compound & functional & remark & result \\
\hline
cubic ZrC(100)/tetragonal LaOF(001) interface & r2SCAN+rVV10 & this method failed a lab check: work of separation & work of separation 0.98 J/m² \\
Pnma Cr3C(011) on P63/mmc NiSb(10-10) & r2SCAN+rVV10 & - & work of separation 3.04 J/m²; shortest distance across 2.48 Å; contact potential -0.51 eV \\